Within PET-MAD-S 1.6+D3(BJ) (machine-learned potential), Cd3 Se1 Te2 (space group I-4m2) is found to have a highest phonon frequency at q = 0 for the cell used in the calculation of 168.5 cm-1.
Within GGA-PBEsol, Cd2 Se3 Zn1 (space group Cm) is found to have a highest phonon frequency at q = 0 for the cell used in the calculation of 218.2 cm-1.
Within SevenNet-l3i5 (machine-learned potential), ordered BaO4I1.5Br0.5 (space group C2) is found to have a highest phonon frequency at q = 0 for the cell used in the calculation of 708.6 cm-1.
Au2 Cd1 Se3 Si1 Te1 (space group Cm) was studied in HSE, where its highest phonon frequency at q = 0 for the cell used in the calculation equals 426.3 cm-1.
Within BEEF-vdW, Na2 S4 Sn1 Zr1 (space group P2/m) is found to have a highest phonon frequency at q = 0 for the cell used in the calculation of 290.3 cm-1.
zinc-blende gallium(III) antimonide was studied in r²SCAN, where its highest phonon frequency at q = 0 for the cell used in the calculation equals 223.3 cm-1.
Within r²SCAN, ordered SrCaSi0.5Ge0.5O4 (space group C2) is found to have a highest phonon frequency at q = 0 for the cell used in the calculation of 895.0 cm-1 and an E_mix (ref. Sr4SiGeO8 and Ca4SiGeO8, both F222) of -1.778 meV/atom.
Within MACE-MPA-0+D3(BJ) (machine-learned potential), Ga1 In1 S3 (space group Cmc21) is found to have a highest phonon frequency at q = 0 for the cell used in the calculation of 370.3 cm-1.
Within SevenNet-0+D3(BJ) (machine-learned potential), niobium dioxide fluoride (space group Cc) is found to have a highest phonon frequency at q = 0 for the cell used in the calculation of 963.4 cm-1.
ordered Mg0.5Zn0.5KH2F (space group I4/mmm) was studied in B3LYP, where its highest phonon frequency at q = 0 for the cell used in the calculation equals 1481 cm-1.
As1 Ta1 Y1 (space group I4/mmm) was studied in PET-OMat-S (machine-learned potential), where its highest phonon frequency at q = 0 for the cell used in the calculation equals 214.8 cm-1.
tetragonal perovskite strontium tin oxide was studied in HSE, where its highest phonon frequency at q = 0 for the cell used in the calculation equals 785.0 cm-1.
ordered CsNaSe0.5Te0.5 (space group P4mm) was studied in r²SCAN, where its highest phonon frequency at q = 0 for the cell used in the calculation equals 199.1 cm-1.
As4 Bi3 O16 Sc1 (space group P2) was studied in SevenNet-0 (machine-learned potential), where its highest phonon frequency at q = 0 for the cell used in the calculation equals 809.6 cm-1 and its E_mix (ref. BiAsO4 and ScAsO4, both Pbcn) equals 13.81 meV/atom.
Within HISS, O8 Pd1 Pt1 Ru2 (space group Immm) is found to have a highest phonon frequency at q = 0 for the cell used in the calculation of 833.5 cm-1.
Within GGA-PBEsol, MoW3O12 (space group Cm) is found to have a highest phonon frequency at q = 0 for the cell used in the calculation of 1028 cm-1.
Within PBE0, Cs1 Fr1 I6 K1 La1 (space group F-43m) is found to have a highest phonon frequency at q = 0 for the cell used in the calculation of 140.6 cm-1.
Within r²SCAN+D4, ordered Zn0.25Cd0.75S (space group P-43m) is found to have a highest phonon frequency at q = 0 for the cell used in the calculation of 304.2 cm-1 and an E_mix (ref. ZnS and CdS, both F-43m) of 10.96 meV/atom.
Within r²SCAN, Ga3 Hf2 Ir3 Mg3 Ti1 (space group Imm2) is found to have a highest phonon frequency at q = 0 for the cell used in the calculation of 359.6 cm-1 and an E_mix (ref. MgTiIrGa and MgHfIrGa, both F-43m) of -0.543 meV/atom.
Within r²SCAN+rVV10, C2 Hg1 N2 S2 (space group P-1) (in the MnC2N2S2 lattice) is found to have a highest phonon frequency at q = 0 for the cell used in the calculation of 2182 cm-1.
Within r²SCAN+rVV10, iron(IV) fluoride (space group Cmmm) (remark: not the ground state) is found to have a highest phonon frequency at q = 0 for the cell used in the calculation of 794.5 cm-1.
MgCuInS3 (space group Cm) was studied in r²SCAN, where its highest phonon frequency at q = 0 for the cell used in the calculation equals 365.5 cm-1.
lithium bisulfide (space group Ama2) was studied in PBE0, where its highest phonon frequency at q = 0 for the cell used in the calculation equals 2704 cm-1.
Ba1 Ge1 Pd1 Si2 (space group Fmm2) was studied in PET-OMat-S (machine-learned potential), where its highest phonon frequency at q = 0 for the cell used in the calculation equals 315.8 cm-1 and its E_mix (ref. BaPdSi3 and BaPdGe3, both I4mm) equals 3.067 meV/atom.